Calculated properties

Crystal, Space group, Case, Theory, Result, lab value
triclinic Sr₁₅Ni₁₆VO₄₈, "P1, No. 1", -, r2SCAN+U, formation energy -1.83 eV atom⁻¹, -
B2 YCu, -, -, r2SCAN+rVV10, calculated energy band gap 0.00 eV, "band gap 0 eV (B2 (CsCl type), a metal, no gap)"
triclinic Rb₂Fe₂TiMo₆O₂₄, "P1̄, No. 2", -, r2SCAN+U, V/N 16.4 Å^3/atom, -
(101̄0) hexagonal YCo(CN)₆ surface, "P6₃/mmc, No. 194", ISPIN = 1, r2SCAN meta-GGA, surface energy γ 0.67 J/m², -
monoclinic NaTlO, "C2/m, No. 12", -, HSE06 hybrid DFT, calculated energy band gap 1.30 eV, -
monoclinic K₃AlSe₃, "P2₁/c, No. 14", -, r2SCAN+rVV10, formation energy -1.39 eV atom⁻¹, -
(110) pyrochlore La₂Sn₂O₇ surface, -, -, r2SCAN meta-GGA, ionisation energy 4.78 eV, -
(103) orthorhombic MnFeB surface, "Fmmm, No. 69", -, r2SCAN meta-GGA, surface energy γ 2.57 J/m², -
orthorhombic ZnTa₂O₆, -, -, HSE06 hybrid DFT, net spin moment 0.00 μ_B/atom, -
Y2Ir2Cu, Immm, -, r2SCAN meta-GGA, V/N 19.5 Å^3/atom, -
rhombohedral TlYO₃, "R3c, No. 161", -, "the study of doping limits (r2SCAN, against HSE06's band edges)", E_CBM − E_pin for n-type doping -0.73 eV; p-type doping limit relative to the valence band maximum 0.98 eV, -
rhombohedral ordered In₁.₅Al₀.₅O₃, "R3̄, No. 148", "gap: HSE06, wavelength: 589, thickness: 500", "r2SCAN+rVV10 with independent particles and HSE06's gap, at long wavelengths", index of refraction n(λ → ∞) at the independent-particle level 1.92; static birefringence Δn (IPA) 0.015, -